Q: What does HSE06 on r²SCAN geometries give for a Ga atom (bonded to 4 O; 3.38 Å from the defect) at interstitial H (charge -1; as H on metal; nearest metals Zn at 1.7 Å, In at 2.0 Å, Zn at 2.1 Å, Ga at 2.7 Å and Ga at 3.4 Å) in amorphous InGaZnO4 quenched at 270 K/ps (remark: such values missed their lab check; a learned potential made the glass; usually not the lowest form at this charge)?
A: The ⁷¹Ga quadrupole coupling constant (C_Q) is 12.2 MHz.